Simulation summary

With PET-OMat-S (machine-learned potential), we obtain for GaAuCa₂(110) surface [P4/mmm] (10.1 Å film) a surface energy of 0.55 J/m2.

With MS-PBEl, we obtain for AuCaSr₂(001) surface [Pnma] (10.7 Å film) (remark: doubtful: it includes the strain energy of another functional's geometry) a surface energy of 0.55 J/m2.

With SOGGA, we obtain for InGeTe₃(100) surface [P2₁/m] (11.1 Å film) (remark: doubtful: it includes the strain energy of another functional's geometry) a surface energy of 0.20 J/m2.

With PET-MAD-S 1.6 (machine-learned potential), we obtain for PdSrP(112̄0) surface [P6₃/mmc] (8.2 Å film) a surface energy of 1.10 J/m2.

Calculations on WTa₂B₂(100) surface [P4/mbm] (12.1 Å film) with vdW-DF3-opt1 (remark: doubtful: it includes the strain energy of another functional's geometry) yield a surface energy of 4.04 J/m2.

With DFT-LDA, we obtain for PdV(001) surface [P4/nmm] (17.8 Å film) (remark: doubtful: it includes the strain energy of another functional's geometry) a surface energy of 2.23 J/m2.

Calculations on Zr₂O(110) surface [Pnnm] (11.4 Å film) with HSEsol (remark: doubtful: it includes the strain energy of another functional's geometry) yield a surface energy of 2.26 J/m2.

With WC, we obtain for AlAuTa₂(110) surface [P4/mmm] (8.1 Å film) (remark: doubtful: it includes the strain energy of another functional's geometry) a surface energy of 2.22 J/m2.

Calculations on the (110) surface of Y2ScZn [P4mm] (9.7 Å film) with HSE06 hybrid DFT (remark: doubtful: it includes the strain energy of another functional's geometry) yield a surface energy of 1.03 J/m2.

Calculations on the (112̄0) surface of caesium hexafluoroplatinate(IV) (Cs₂PtF₆) [P3̄m1] (6.2 Å film) with HSE06 hybrid DFT yield a surface energy of 0.25 J/m2.

With DFT (PBEsol), we obtain for the (100) surface of Ba5Se4Te [Immm] (7.0 Å film) a surface energy of 0.69 J/m2.

Calculations on the (100) surface of CaInO2Cl [C2/m] (16.2 Å film) with DFT (PBEsol) yield a surface energy of 0.77 J/m2.